{"formula": "Ti5In3", "sg": "No. 65", "xc": "DFT-r2SCAN", "electronic density of states near the Fermi level (within about 0.4 eV) [states/eV per atom]": 1.127}
{"formula": "NbS2", "sg": "P-6m2", "case": "P substituting for S (site 3 of 4), 1 in 24", "xc": "HSE06+D3(BJ)", "remark": "doubtful: the cell isn't fully relaxed", "electronic density of states near the Fermi level (within about 0.4 eV) [states/eV per atom]": 0.555}
{"formula": "Ru2B3", "sg": "P63/mmc", "case": "Pd substituting for Ru, 25% Pd", "xc": "HISS", "electronic density of states near the Fermi level (within about 0.4 eV) [states/eV per atom]": 0.192}
{"formula": "Sc3MnS6", "sg": "R3", "case": "Pb substituting for Sc (site 1 of 3), 1 in 9", "xc": "DFT-PBEsol", "electronic density of states near the Fermi level (within about 0.4 eV) [states/eV per atom]": 0.295, "spin polarization near the Fermi level [%]": 43.96, "total magnetic moment per cell [μ_B]": 11, "highest spin magnetic moment among all atomic sites [μ_B]": 3.727}
{"formula": "211 MAX phase V2AlC", "case": "palladium substituting for aluminum (Pd_Al), 1 of 8 replaced", "xc": "DFT-r2SCAN", "electronic density of states near the Fermi level (within about 0.4 eV) [states/eV per atom]": 0.583}
{"formula": "NaRuBi2O6", "sg": "No. 146", "xc": "optB88-vdW", "electronic density of states near the Fermi level (within about 0.4 eV) [states/eV per atom]": 0.512}
{"formula": "WMoS2Te2", "sg": "P21/m", "case": "Sc substituting for Mo, 1 in 4", "xc": "rVV10", "electronic density of states near the Fermi level (within about 0.4 eV) [states/eV per atom]": 0.417}
{"formula": "La2Cu2O5", "sg": "No. 55", "case": "barium substituting for lanthanum (Ba_La), 1 of 8 replaced", "xc": "DFT-HSE06", "electronic density of states near the Fermi level (within about 0.4 eV) [states/eV per atom]": 0.160}
{"formula": "TiNbMoAl", "sg": "No. 99", "xc": "TM", "electronic density of states near the Fermi level (within about 0.4 eV) [states/eV per atom]": 0.571}
{"formula": "ZrNi2In5", "sg": "No. 12", "case": "cobalt substituting for nickel (Co_Ni), 1 of 8 replaced", "xc": "DFT-PBEsol", "electronic density of states near the Fermi level (within about 0.4 eV) [states/eV per atom]": 0.426}
{"formula": "B11 TiAu", "case": "bismuth substituting for gold (Bi_Au), 12.5% Bi doping", "xc": "DFT-PBEsol", "electronic density of states near the Fermi level (within about 0.4 eV) [states/eV per atom]": 0.713}
{"formula": "MnNi3", "sg": "No. 194", "case": "cadmium substituting for manganese (Cd_Mn), 1 of 6 replaced", "xc": "OFR2", "electronic density of states near the Fermi level (within about 0.4 eV) [states/eV per atom]": 0.967, "spin polarization near the Fermi level [%]": -26.49, "total magnetic moment per cell [μ_B]": 27.96, "highest spin magnetic moment among all atomic sites [μ_B]": 3.494}
{"formula": "θ-TaN", "xc": "TM", "electronic density of states near the Fermi level (within about 0.4 eV) [states/eV per atom]": 0.049}
{"formula": "Nb2GaC MAX phase", "case": "aluminum substituting for gallium (Al_Ga), 1 of 8 replaced", "xc": "DFT-r2SCAN", "electronic density of states near the Fermi level (within about 0.4 eV) [states/eV per atom]": 0.379}
{"formula": "ScZrIn", "sg": "No. 194", "xc": "DFT (LDA)", "electronic density of states near the Fermi level (within about 0.4 eV) [states/eV per atom]": 1.237}
{"formula": "Hf3Zr3NbN7", "sg": "Cm", "case": "O substituting for N (site 5 of 7), 1 in 21", "xc": "DFT-PBEsol", "electronic density of states near the Fermi level (within about 0.4 eV) [states/eV per atom]": 0.328}